DFT results

(101)-oriented tetragonal BiTeF surface [P4/nmm, #129] by r2SCAN => ionization potential (IP) 5.92 eV
(111)-oriented cubic BaSbO3 surface [Fm-3m, #225] by r2SCAN => ionization potential (IP) 3.96 eV
Mn6WO12 [R-3], (11-20) surface by r2SCAN => ionization potential (IP) 5.19 eV
(011)-oriented orthorhombic HOF surface [P2_12_12_1, #19] by r2SCAN+rVV10 => ionization potential (IP) 8.40 eV
Al4Zr3O12 [P4/nbm], (221) surface by r2SCAN => ionization potential (IP) 6.87 eV
HgGaAlSiAs4 [I-4], (100) surface by r2SCAN => ionization potential (IP) 5.22 eV
(110)-oriented tetragonal Sn2GeO6 surface [P4_2/mnm, #136] by r2SCAN => ionization potential (IP) 7.80 eV
(210)-oriented tetragonal Mg4MnTe4S surface [I-4, #82] by r2SCAN+rVV10 => ionization potential (IP) 5.77 eV
rhombohedral lithium thallium chromium fluoride (LiTl2CrF6) [R-3m, #166], (01-12)-oriented surface by r2SCAN => ionization potential (IP) 5.61 eV
rhombohedral lanthanum bismuth oxide (LaBiO3) [R-3, #148], (0001)-oriented surface by r2SCAN => ionization potential (IP) 4.05 eV
(010)-oriented orthorhombic Cu8GeTeS5 surface [Pmn2_1, #31] by r2SCAN => ionization potential (IP) 4.99 eV
(010)-oriented orthorhombic Cs2GeCl2F2 surface [Pnma, #62] by r2SCAN+rVV10 => ionization potential (IP) 5.66 eV